MEAM (force field) gives CrMn3Ni2 (space group Amm2) (at 12 GPa) an average volume per atom of 11.2 A^3/atom. AK13 gives CTe2 (space group P42/mnm) a calculated minimum direct band gap of 1.986 eV.